formula & symmetry & system & functional & remark & result \\
\hline
non-crystalline In–Ga–Zn oxide with [In]:[Ga]:[Zn] = 10:1:1 & - & O atom (bonded to 2 In and 1 Ga at 1.82 to 2.14 Å), defect-free quenched configuration #7 & HSE06 on r²SCAN geometries & such values missed their lab check; a learned potential made the glass & ¹⁷O quadrupole coupling constant (C_Q) -5.31 MHz \\
regular Hf-O bond near the interface of HfO$_{2}$-covered InAs(001) (In-terminated) & - & 3.2 Å into the amorphous HfO2 from interface 1, the upper cation-terminated (001) face of InAs against HfO2, total charge 0, reaction: among the atoms of Hf-O + H2, a step that breaks In-O, In-O, O-Hf, O-Hf, Hf-O and H-H and forms In-O, In-H, O-Hf, O-H, O-Hf, Hf-O and Hf-O & r²SCAN & one path at one site in one model; not checked against measurements & formation energy of the initial state from the neutral site and gas-phase H$_{2}$ 0.35 eV; ΔE$_{FS}$ vs. neutral site + H$_{2}$(g) 0.68 eV \\
Ga on Al's site near the interface of Al2O3 on GaN(0001) & - & 4.9 Å into the amorphous Al2O3 from interface 2, the N face, (000-1), of GaN against Al2O3, at a site bonded to 5 O & r²SCAN & one site in one model; one charge is only metastable; includes a wider rearrangement of the stack; not converged with the cell's size; the same calculation in HSE06 missed its lab check & thermodynamic charge transition level ε(0/-2) referenced to the GaN valence band maximum 3.63 eV \\
GaN & - & (P$_{\mathrm{N}}$ + Mg$_{\mathrm{Ga}}$) complex, charge 0, spin 1/2, about C3v symmetry, nucleus: Ga with 3 N at 1.92 to 1.95 Å and 1 P at 2.23 Å, 2.23 Å from the atom with the most spin, mean of 3 alike & HSE & the sign means little, as η is near 1 & ⁶⁹Ga quadrupole coupling constant 11.7 MHz; asymmetry parameter η 0.91 \\
beta-Ga2O3 & C2/m & S on O's site next to a vacancy of Ga, on the Ga site with 4 O neighbours at a mean 1.84 Å and the O site with 4 Ga neighbours at a mean 2.01 Å, net spin 1 μB at charge +2 and 0 μB at charge +1, in a metastable form at charge +2 and +1 & r²SCAN & it has rearranged away from the named sites; one charge is never the lowest (negative U); the same atoms are lower as another defect; the host also self-traps holes; such barriers missed their lab check, and real ones can be far lower & classical barrier for hole capture at charge state +1 (configuration-coordinate diagram) 0.01 eV; Marcus barrier height for hole trapping at the defect with charge +1 0.01 eV \\
Mn_2 on the Ru(0001) surface with θ_H = 1 ML in fcc hollows & - & lowest-energy flat-lying configuration & r²SCAN+rVV10 & - & minimum intra-cluster Mn-Mn bond length 2.61 angstrom; minimum distance to surface H atoms 1.97 angstrom; cluster net charge from Bader analysis 1.30 e; sum of the Hirshfeld spin moments of the cluster atoms 0.0 μB; adhesion energy relative to the free cluster frozen in its supported geometry (positive = bound) 4.87 eV \\
outward H diffusion at Cu(100) & - & weakest-bound H, 10.2/nm² coverage (6 per cell), rest still adsorbed on the surface, transfer from the most stable site 0–2.15 Å deep up to the most stable surface site, no tunneling correction & RPBE + harmonic transition-state theory on rescaled rev-vdW-DF2 geometries and vibrations & not checked against measurements; a host atom moved far off its site; metastable, as a structure with another adatom moved lies lower; rough, as the saddle is mainly a motion of other atoms; the saddle leads to a state with another adatom moved; almost no barrier, so only a formal rate & log₁₀ rate constant (s⁻¹) at 200 °C 13.0; log₁₀ rate constant (s⁻¹) at 300 °C 13.1; log₁₀ rate constant (s⁻¹) at 400 °C 13.1 \\
non-crystalline In–Ga–Zn oxide with [In]:[Ga]:[Zn] = 3:2:1 & - & O atom (of a hydroxyl; neighbours Ga at 1.86 Å (which has 4 O), In at 2.21 Å (6 O); H at 1.027 Å; 1.03 Å from the defect) at interstitial H (charge -1; as a hydroxyl; nearest metals Ga at 2.3 Å, Zn at 2.6 Å, In at 2.7 Å, Ga at 2.7 Å and Ga at 3.0 Å) & HSE06 ΔSCF on r²SCAN geometries & a learned potential made the glass; it may ionize in a larger cell; metals trap two of the electrons, and in HSE06 such forms are almost never as stable as charge +1; without the cell's charged background, about 0.2 eV higher per unit of positive charge & O 1s core-level shift (CLS) from the mean O binding energy in the pristine film 1.09 eV \\
amorphous Si2N2O & - & reaction Si-N + H2S → Si-SH + H-N of one molecule with one Si-N bond, at one 1.75 Å bond picked as typical, with the attacked Si bonded to 1 O and 3 N, and the leaving N to 3 Si at angles of 87° and 134° to the bond & r²SCAN+rVV10 & not checked against measurements; a learned potential made the glass & pre-reactive complex energy relative to the separated reactants (free molecule and empty glass) 0.03 eV \\
H$_{2}$ adsorption on OH- and H-covered Ge(100)-2×1, one OH and one H per dimer, all OH on the same side of the row & - & associative (non-dissociative) adsorption at 0.78 nm⁻² & RPBE-D3//r²SCAN+rVV10 & not checked against measurements & E$_{ads}$ (negative for stable adsorption) -0.10 eV \\
quartz (SiO$_{2}$) & P3$_{2}$21, #154 & (H$_{\mathrm{i}}$ + S$_{\mathrm{O}}$) complex, lowest formation energy configuration for each q & DD-r²SCAN & not checked against measurements & algebraically smallest eigenvalue of P$_{ij}$, the elastic dipole tensor, in the +1 charge state with E$_{F}$ at the valence-band edge (positive if the crystal expands) 1.1 eV; intermediate principal value of the force dipole tensor (elastic dipole, positive for dilation of the crystal) in the +1 charge state, E$_{F}$ at the valence band top 2.5 eV; largest elastic dipole eigenvalue at charge +1, Fermi energy at the valence-band maximum (positive if the lattice expands) 9.0 eV \\
ZrN & Fm$\bar{3}$m, #225 & unsupported (110) film with a thickness of 1.13 nm, made, 7-monolayer film, J ∥ [1$\bar{1}$0], 300 K & RPBE on rescaled r²SCAN geometries & not checked against measurements & G$_{ball}$/W 11.2 G₀/nm; G$_{ballistic}$/A 0.758 ×10¹⁵ S/m²; (G$_{bal}$/A)/(G$_{bal}$/A)_bulk 0.681; conductivity ratio σ/σ$_{bulk}$ assuming equal, constant relaxation times 0.407; ratio of majority-spin to total ballistic conductance 55 % \\
antipolar orthorhombic (Pbca) ZrO2 with uncompensated vacancies on 3.12% of the O sites & - & clamped to the polar phase's (111) plane at 0% biaxial strain, in its own lowest orientation, Zr32O62 cell & GGA-PBEsol & not checked against measurements & calculated band gap (counting any defect levels) 0.99 eV \\
HfZrO$_{4}$ & Pc, #7 & (Ti$_{\mathrm{Hf}}$ + La$_{\mathrm{Hf}}$) complex, ordered alloy, lowest-energy configuration for each charge state & HSE & not checked against measurements & trace of the relaxation volume tensor for q = -1, E$_{F}$ at the VBM 11.5 Å^3; relaxation volume (charge state -1, electron reservoir at the CBM) 9.8 Å^3; ∂E^f/∂ε$_{biax}$, (001) plane, tensile ε > 0, q = -1, E$_{F}$ = VBM -206 meV/%; dE^f/dε under [100] uniaxial tension, charge state -1, E$_{F}$ = E$_{V}$ -62 meV/% \\
second transition state in the aqueous cleavage of the Si-Si bond of Si(OH)3-SiH2BH3⁻ (a cluster model of boron-doped silicon) by water & - & 3 further explicit waters, in pure water, associative path; at this point: Si-Si breaks and H transfer & ωB97M-V/SMD//B3LYP-D4 & - & Si–Si(leaving group) Wiberg bond index 0.26; IAO charge on the central Si atom 1.84 e; IAO partial charge of the leaving silicon atom -0.27 e \\
TiC & Fm$\bar{3}$m, #225 & bound S–vacancy pair, with the vacancy on the Ti site,, S at Ti vacancy, 5 Ti and 6 C neighbours, host C displaced off lattice sites, vacancy formation included, S from H$_{2}$S releasing H$_{2}$, elemental Ti reference & r²SCAN & not checked against measurements & solution energy without ZPE correction 6.08 eV; ZPE-corrected solution energy 6.02 eV \\